* Ba₂SbSnAs (P2₁/m): SevenNet-0 (machine-learned potential) ΔEf -0.89 eV/atom
* rock-salt TiN (Fm-3m): DFT-r2SCAN calculated bandgap 0.00 eV; vs measured: band gap = 0 eV (rock-salt (B1), a metal, no gap)
* Hf4Au2AlIn (P4/nmm), 2 + 2 superlattice: PET-OMat-S (machine-learned potential) ΔEf -0.34 eV/atom
* Sc₂NiRuGa₂ (Pmma), (2,2) superlattice: DFT-r2SCAN N(E) within ~0.4 eV of EF 0.723 states/eV per atom
* Ti₂MoCo (P4/mmm): MACE-MPA-0 (machine-learned potential) cell volume per atom 14.5 Å^3/atom
* SrMg₂SnGe (P4/mmm), (2,2) superlattice: DFT-r2SCAN calculated bandgap 0.00 eV
* LiLuPdGe (F4̄3m): TPSS electron band mass 0.29 m_e
* ordered Cs₀.₅Rb₀.₅AgCdSe₂ (P4̄m2), (2,2) superlattice: DFT-r2SCAN ΔEf -0.83 eV/atom
* Cd2SeS (P3m1), 3 + 3 superlattice: DFT-r2SCAN K0 56 GPa
* SrCaO2 (R-3m), 2 + 2 superlattice: DFT-PBEsol ΔEf -2.92 eV/atom
* CuAgAl2O4 (R-3m), 2 + 2 superlattice: BLYP (remark: doubtful: it includes the strain energy of another functional's geometry) ΔEf -2.21 eV/atom
* MoIrCo₂ (Ama2): DFT-r2SCAN N(E) within ~0.4 eV of EF 0.659 states/eV per atom, spin polarisation near the Fermi level -2.17 %, maximum atom-resolved spin moment 1.231 μB
* Mn₂FeGe (F4̄3m): DFT-PBEsol (remark: doubtful) calculated bandgap 0.00 eV
* NbS (P-6m2): DFT (LDA) ΔEf -1.23 eV/atom
* Ti₆ZnSn (P4/mmm), (1,1) superlattice: MACE-MPA-0 (machine-learned potential) ΔEf -0.19 eV/atom
* VAgAu (Cm), (1,1) superlattice: DFT-PBEsol calculated bandgap 0.00 eV
* Cr₃Mo₃Ge₂ (R32), (1,1) superlattice: DFT (LDA) N(E) within ~0.4 eV of EF 0.685 states/eV per atom
* W4B3C3 (Amm2), 1 + 1 superlattice: DFT-r2SCAN (remark: doubtful: the cells may differ in a second way, such as a distortion that only some of them made, so their differences needn't come from the stated change) cell volume per atom 11.3 Å^3/atom
* Y₂Hf₄C₃N₃ (P2/m), (1,1) superlattice: PET-OMat-S (machine-learned potential) arithmetic mean of the Voigt and Reuss shear moduli 157.2 GPa, VRH-averaged elastic modulus E 375.7 GPa, VRH Poisson's ratio 0.195, longitudinal wave velocity of the polycrystalline aggregate 6.356 km s⁻¹, transverse sound velocity vt of the polycrystalline aggregate 3.911 km s⁻¹, Debye temperature from elastic wave velocities 545.6 K
* ZrWSe4 (R3m), 2 + 2 superlattice: r2SCAN+rVV10 elastic constant C33 43.06 GPa, elastic constant C44 10.73 GPa, VRH Poisson's ratio 0.265
* HfZrAl (Amm2), (1,1) superlattice: PET-MAD-S 1.6 (machine-learned potential) ΔEf -0.26 eV/atom
* Sr2CaMgCd2Sb2As2 (Cm): DFT-HSE06 ρ_calc 5.099 g/cm^3, mean nearest-neighbour (NN) spacing 2.917 Å, unit-cell parameter a 17.96 Å, length of lattice vector b 4.452 Å, c 6.987 Å, angle β between the conventional lattice vectors a and c 90.47 degrees
* Cu2SiGeAs2Te2 (R3m), 1 + 1 superlattice: WC N(E) within ~0.4 eV of EF 0.306 states/eV per atom
* CuCrTe₂ (R3̄m): DFT-PBEsol cell volume per atom 26.1 Å^3/atom
* TaTiW₂ (Pmma), (4,4) superlattice: DFT-r2SCAN average distance d_avg from Ta to the 8 nearest atoms 2.788 Å
* ScAgCdP2 (P3m1): BEEF-vdW harmonic mean of the directional hole effective masses 0.186 m_e
* V₄Mo₂MnFe (Pmm2): SevenNet-0 (machine-learned potential) ΔEf -0.16 eV/atom
* NbRuCoPt (Pmmm): DFT-HSE06 calculated bandgap 0.00 eV
* NiAuAg₂ (R3m): DFT-r2SCAN cell volume per atom 15.8 Å^3/atom
* CsK2Au3As2 (R-3m): OFR2 (remark: doubtful: it includes the strain energy of another functional's geometry) ΔEf -0.52 eV/atom
* CoSeS (Pmn2₁): MACE-MPA-0 (machine-learned potential) arithmetic mean of the Voigt and Reuss shear moduli 74.64 GPa, VRH-averaged elastic modulus E 186.8 GPa, VRH Poisson's ratio 0.251, longitudinal wave velocity of the polycrystalline aggregate 6.071 km s⁻¹, transverse sound velocity vt of the polycrystalline aggregate 3.501 km s⁻¹, Debye temperature from elastic wave velocities 464.7 K
* Mg₄CoCu₃ (P4/mmm): DFT (LDA) cell volume per atom 13.9 Å^3/atom